r²SCAN gives lanthanum indium oxide (LaInO$_3$) in P2$_1$/m (at a temperature of 300 K) a frequency below which heat is carried (50%) of 52 cm-1 and a frequency below which heat is carried (90%) of 150 cm-1.